Computed values

[DFT (r2SCAN)] IrMn₃(202̄1) surface [P6₃/mmc, #194]: surface energy = 1.90 J/m2
[DFT (r2SCAN)] Al₄MnGd(211) surface [Pmma, #51]: surface energy = 1.31 J/m2
[DFT (r2SCAN)] ZnTi₄N₂(202̄1) surface [P6₃/mmc, #194] (remark: perhaps lowered by a distortion): surface energy = 2.00 J/m2
[r²SCAN+rVV10] alpha-MoCs₂O₄(102) surface [Pnma, #62]: surface energy = 0.32 J/m2
[DFT (r2SCAN)] NiCu₂O₃(011) surface [Pmmn, #59] (remark: may be polar): surface energy = 0.92 J/m2
[r²SCAN+rVV10] CeNiB4 [I4/mmm], (111) surface, no spin: surface energy = 2.20 J/m2
[DFT (r2SCAN)] ordered ZrSb₀.₅P₀.₅(101̄1) surface [P6₃/mmc, #194]: surface energy = 1.44 J/m2
[DFT (r2SCAN)] MnBe2 [P63/mmc], (10-10) surface: surface energy = 2.71 J/m2
[DFT (r2SCAN)] Rh₃Sr₂As₃(015) surface [Immm, #71]: surface energy = 0.80 J/m2
[DFT (r2SCAN)] Pd₁₃Te₂(2̄11) surface [P1̄, #2]: surface energy = 1.18 J/m2
[DFT (r2SCAN)] GaPdZr₄(001) surface [P4/mcc, #124]: surface energy = 1.81 J/m2
[r²SCAN+rVV10] HfRh3C [Pm-3m], (110) surface: surface energy = 1.71 J/m2
[r²SCAN+U] Ni₂CrO₅B(201) surface [Pbam, #55] (remark: may be polar): surface energy = 1.48 J/m2
[DFT (r2SCAN)] W₄Hf₉B(101̄1) surface [P6₃/mmc, #194]: surface energy = 2.53 J/m2
[DFT (r2SCAN)] double perovskite RuLa₂NaO₆(011) surface: surface energy = 1.03 J/m2
[DFT (r2SCAN)] Ta2PtBe2 [P4/mbm], (100) surface: surface energy = 3.27 J/m2